First-principles data

When the (1 0 0) facet of Be$_2$Zn$_3$SSe$_4$ (No. 119) (3.8 Å thick layer) is calculated with r2SCAN+rVV10, the conduction band minimum below the vacuum level is 2.7 eV.
We ran HSE06 on a (010) film of Ti4In (about 8 Å thick ({001} on the underlying tetragonal axes), with Al for the outermost In) and found that its average DOS within approximately ±0.2 eV of the Fermi level is 0.483 states/eV per atom, its spin polarization near E$_F$ is 9.34 % and its largest atomic spin magnetic moment is 1.215 Bohr magnetons.